ferroelectric Pca2_1 Hf$_{0.5}$Zr$_{0.5}$O$_{2}$(111) film sandwiched between Ru(0001) electrodes under short-circuit conditions, 6 cation planes thick, ordered alloy, hcp Ru strained to fit the film, abrupt single-domain model, polarization counted from cubic fluorite, with 1/2 O removed for each outermost cation at its top interface, polarized away from the top interface by LDA on r2SCAN+rVV10 geometries (remark: not checked against measurements; includes any change in the interface's reconstruction) → energy change from the stoichiometric interface (relative to O2 at 0 K, uncorrected) 4.13 eV per O removed